compound & system & functional & remark & result \\
\hline
polar orthorhombic (Pca21) Hf0.5Zr0.5O2 with Tm on 18.8% of the cation sites and compensating vacancies on 4.69% of the O sites & fully relaxed (zero stress), one Hf13Zr13Tm6O61 SQS realization, single ferroelectric domain, Voigt axes 1 ∥ long lattice vector and 3 ∥ P counted from fluorite & DFT-PBEsol & not checked against measurements; the polar phase is strongly distorted & piezoelectric constant d33 -1.2 pm/V; piezoelectric constant d31 2.1 pm/V; piezoelectric constant d32 -2.0 pm/V; piezoelectric constant d15 3.8 pm/V; piezoelectric constant d24 12.5 pm/V; piezoelectric constant d33,f of a clamped film (along c) -1.22 pm/V \\
an interstitial O2 molecule in amorphous In-Ga oxide (In:Ga = 2:1) & at a site beside a void where it rests at charge 0 as a triplet O2 molecule, with O bonded to no metal, and O bonded to In at 2.62 Å & DFT-HSE06 & a learned potential made the glass; not checked against measurements, and a related check on crystals missed; one site in one model & transition level below conduction band (0/-2) 0.77 eV; transition level below conduction band (0/-1) 0.71 eV; transition level below conduction band (-1/-2) 0.83 eV \\